Q: What does PBEsol give for alpha-GaHO$_{2}$(010) surface (Pnma, No. 62) (7.4 Å film)?
A: The electron affinity is 4.1 eV.

Q: What does PBEsol give for ordered PbSe$_{0.6}$Te$_{0.4}$(100) surface (C2/m, No. 12) (6.4 Å film)?
A: The electron affinity is 3.9 eV.

Task: estimate the PBE+D3(BJ) result for a sheet of BiSbSeTe$_{2}$ (C2/m, No. 12) (2 layers).
Answer: electron affinity 4.5 eV

Q: What does HSE06@PBE give for the (10-10) surface of KAlMo2O8 (P-3m1) (4.9 Å film)?
A: The electron affinity is 5.5 eV.

Task: estimate the PBE result for a sheet of ordered AlSe$_{0.5}$S$_{0.5}$.
Answer: electron affinity 3.9 eV

Q: What does HSE06@PBE give for Al$_{5}$As$_{3}$InP$_{3}$(010) surface (Cm, No. 8) (6.0 Å film)?
A: The electron affinity is 4.9 eV.

Task: estimate the HSE06@PBE result for the (110) facet of MgO (magnesium oxide) (9.0 Å film).
Answer: electron affinity 2.4 eV
As measured, MgO (Fm-3m) has an electron affinity of 0.85 eV.

Task: estimate the rev-vdW-DF2 result for a sheet of Bi$_{2}$GeTe$_{4}$ (R$\bar{3}$m, No. 166) (2 layers).
Answer: electron affinity 4.4 eV

Task: estimate the HSEsol result for a sheet of BiS$_{2}$Sb$_{3}$Se$_{2}$Te$_{2}$.
Answer: electron affinity 4.9 eV

Task: estimate the PBE+D3(BJ) result for a sheet of As$_{2}$Se$_{3}$ (C2/m, No. 12) (4 layers).
Answer: electron affinity 4.5 eV

Task: estimate the HSE06@PBE result for a sheet of CdCl2 (R-3m) (4 layers).
Answer: electron affinity 4.0 eV

Task: estimate the revPBE result for CuPt-ordered GaAs$_{0.5}$Sb$_{0.5}$(11$\bar{2}$0) surface (4.2 Å film).
Answer: electron affinity 3.5 eV

Q: What does WC give for a (0001) film of O$_{2}$Si (about 9 Å thick, with S for the outermost O)?
A: The electron affinity is 4.3 eV.

Q: What does rev-vdW-DF2 give for a sheet of BN (Fmm2, No. 42) (3 layers)?
A: The electron affinity is 2.1 eV.
Measurements on BN (cubic, F-43m) find an electron affinity of -0.3 eV.

Task: estimate the HSE06@PBE result for CdMgSTe(11$\bar{2}$0) surface (P3m1, No. 156) (6.5 Å film).
Answer: electron affinity 3.4 eV

Task: estimate the PBEsol result for AlBr$_{4}$Cl$_{2}$Cs$_{2}$In(100) surface (I4/mmm, No. 139) (7.9 Å film) (remark: doubtful: the cells may differ in a second way, such as a distortion that only some of them made, so their differences needn't come from the stated change).
Answer: electron affinity 2.5 eV

Task: estimate the HSE06@PBE result for a sheet of tetragonal BaF$_{4}$Sn (2 layers).
Answer: electron affinity 2.0 eV

Q: What does HSE06 give for the (10-11) surface of Li3Bi (P63/mmc) (11.2 Å film)?
A: The electron affinity is 2.5 eV.

Task: estimate the PBE+D3(BJ) result for the (10$\bar{1}$0) facet of lonsdaleite (C) (8.7 Å film, hydrogen-capped).
Answer: electron affinity 0.9 eV

Q: What does revPBE give for a sheet of SSb$_{2}$SeTe (remark: doubtful)?
A: The electron affinity is 4.3 eV.

Q: What does LDA+U give for the (11-20) surface of ZnGeN2 (R3m) (4.8 Å film)?
A: The electron affinity is 5.5 eV.

Task: estimate the PBE+D3 result for LiNbO3-type GeO$_{3}$Zn(11$\bar{2}$0) surface (7.6 Å film).
Answer: electron affinity 5.7 eV

Task: estimate the LDA result for cubic BaCl$_{2}$(111) surface (Fm$\bar{3}$m, No. 225) (8.5 Å film).
Answer: electron affinity 2.2 eV

Q: What does LDA give for a sheet of 1T-HfSe$_{2}$ (P$\bar{3}$m1, No. 164) (2 layers)?
A: The electron affinity is 5.3 eV.

Q: What does PBE+D3(BJ) give for a sheet of ordered GaTe$_{0.5}$Se$_{0.5}$ (R3m, No. 160) (3 layers) (remark: doubtful)?
A: The electron affinity is 3.9 eV.

Q: What does LDA give for a sheet of ordered Cd$_{0.5}$Zn$_{0.5}$Cl$_{2}$ (C2/m, No. 12) (1 layer)?
A: The electron affinity is 4.0 eV.

Q: What does LDA+SOC give for a sheet of 3R-WS2 (R3m) (2 layers) (remark: doubtful)?
A: The electron affinity is 4.3 eV.

Task: estimate the PBEsol result for As$_{3}$BIn$_{2}$(100) surface (Imm2, No. 44) (9.8 Å film).
Answer: electron affinity 4.2 eV

Q: What does AM05 give for the (110) facet of thortveitite (O$_{7}$Sc$_{2}$Si$_{2}$) (10.1 Å film)?
A: The electron affinity is 2.8 eV.

Task: estimate the revPBE result for the (110) surface of alpha-CsCl (Pm-3m) (8.6 Å film).
Answer: electron affinity 0.9 eV

Task: estimate the r2SCAN result for a sheet of Bi$_{2}$OS$_{2}$.
Answer: electron affinity 4.0 eV

Q: What does PBEsol give for zinc-blende CuI(110) surface (10.6 Å film)?
A: The electron affinity is 3.1 eV.
As measured, CuI (F-43m) has an electron affinity of 2.1 eV.